First-principles data

crystal, case, functional, remark, "E(q = +2, Req of q = +1) − E(q = +2, Req of q = +2) [eV]", mean number of phonons emitted (Huang–Rhys factor) on relaxing in charge state +2 from the charge +1 geometry, "effective phonon energy at charge +2, +2/+1 configuration coordinate [meV]", "E(q = +1, Req of q = +2) − E(q = +1, Req of q = +1) [eV]", mean number of phonons emitted (Huang–Rhys factor) on relaxing in charge state +1 from the charge +2 geometry, "effective phonon energy at charge +1, +2/+1 configuration coordinate [meV]"
monoclinic hafnium dioxide, "Ir(i) defect, net spin 1 μB at charge +2 and 0 μB at charge +1", HISS, such values missed their lab check, 0.97, 26, 30, 1.04, 27, 32